SiH3(NEt2) adsorbed on bare Mo(110), coverage 0.89 per nm², intact / vdW-DF2 (remark: at best metastable, as a reacted form is lower in r2SCAN+rVV10) / shortest adsorbate–surface Si–Mo distance: 2.61 Å
amorphous In-Ga-Zn-O (In:Ga:Zn = 2:2:1), O atom (bonded to 2 Ga and 1 Zn; 3.95 Å from the defect) at interstitial H (charge +1; as a hydroxyl; nearest metals Zn at 2.4 Å, Zn at 2.6 Å, In at 2.7 Å, In at 2.7 Å and In at 2.8 Å) / HSE06 on r²SCAN geometries (remark: such values missed their lab check; a learned potential made the glass) / ¹⁷O quadrupole coupling C_Q (eQV_zz/h): 6.57 MHz
Mo/Si-terminated A15 Mo3Si(100) with a flat, clean surface, 95 Å² surface cell / r²SCAN + Boltzmann transport (remark: this method missed its lab check on pure metals) / diffuse scattering fraction 1 - p (0 for specular scattering): 0.107 / Δρ·d per surface, thick-film limit, averaged over current directions: 2.14 μΩ cm nm / thickness times the resistivity added by one surface of a thick film, for current along whichever of two perpendicular surface axes is less resistive: 1.82 μΩ cm nm / surface-scattering resistivity contribution times thickness, per surface of a thick film, with current along the more resistive of two perpendicular in-plane directions: 2.46 μΩ cm nm / unrelaxed 1 − p, with p the Fuchs specularity parameter (0 for specular reflection): 0.123 / surface-scattering contribution to the resistivity–thickness product per surface, thick-film limit, for fully diffuse scattering (p = 0): 19.95 μΩ cm nm
amorphous phase of AlN, reaction Al-N + HF → Al-F + H-N of one molecule with one Al-N bond, at one 1.99 Å bond picked as typical, with the attacked Al bonded to 4 N, and the leaving N to 4 Al at angles of 102°, 103° and 126° to the bond / PBE0-D3(BJ) on r²SCAN+rVV10 geometries (remark: a learned potential made the glass; the molecule falls apart with no barrier) / calculated band gap Eg of the simulation cell (Γ point, product): 4.53 eV